DFT results

optPBE-vdW gives a sheet of ScBr2I [C2/m] (2 layers) an IP of 6.92 eV.